DFT results

PBEsol ΔSCF on r2SCAN geometries predicts that N on O's site in InGaZnO4 (P2/m) (Ga and Zn ordered in rows, charge -1, on the O site with 2 Ga at 1.90 Å and 2 Zn at 1.99 to 2.34 Å, atom: O with 2 Ga at 1.83 to 2.35 Å and 2 Zn at 1.93 to 2.01 Å, 2.8 Å from the defect) (remark: such values missed their lab check) has a core-level O 1s binding-energy shift (relative to the same site in the perfect crystal) of -0.87 eV and a core-level O 1s binding-energy shift (relative to the mean over O's sites in the perfect crystal) of -0.78 eV.

transition-state theory on rev-vdW-DF2//r2SCAN+rVV10 gives the reaction OH* + APTES → C9H22NO3Si* + H2O (APTES = (3-aminopropyl)triethoxysilane) on SiOCH, modeled as methylated amorphous SiO₂ with 2.8 Si-CH₃ and 1.4 OH per nm² (10 Pa gas pressure, 1.45 nm² cell) (remark: this method missed its lab check on sticking probabilities; one patch of a glass that a learned potential made; the slab may have a lower form; with estimated vibrations) a log10 of the net rate per site in s⁻¹, ignoring competing reactions (150 °C) of -9.2, a log10 of the net rate per site in s⁻¹, ignoring competing reactions (250 °C) of -8.5, a log10 of the net rate per site in s⁻¹, ignoring competing reactions (350 °C) of -8.1 and a log10 of the net rate per site in s⁻¹, ignoring competing reactions (450 °C) of -7.8.